{"compound": "platinum dialuminide", "space_group": "Fm-3m", "system": "fluorite phase, (110)[1-10] shear deformation with the remaining strain components free to relax", "method": "RPBE", "remark": "past the first instability in r2SCAN", "true shear stress at a shear strain of 14% [GPa]": 4.31, "true shear stress at a shear strain of 17.5% [GPa]": 5.30, "true shear stress at a shear strain of 21% [GPa]": 6.47, "true shear stress at a shear strain of 24.5% [GPa]": 7.74, "true shear stress at a shear strain of 28% [GPa]": 9.23, "true shear stress at a shear strain of 31.5% [GPa]": 10.9}